BeCdPb$_2$As$_4$ (#82)
functional: PET-OMAD-S (machine-learned potential)
lowest optical phonon frequency at Γ (imaginary shown as negative): 43.17 cm⁻¹